Simulation summary

We ran r²SCAN on Sr2HfPtO6 in C2/m (remark: without LO-TO splitting) and found that its top optical phonon is 815 cm-1.
When tetragonal SrHfO₃ is calculated with r²SCAN (remark: without LO-TO splitting), the top optical phonon is 830 cm-1.